DFT results

Calculations on trigonal SnPb2SeTe2 [P-3m1] (uniaxial [11-20] strain of -1.2%) with PBE0 yield a computed minimum direct energy gap of 1.041 eV.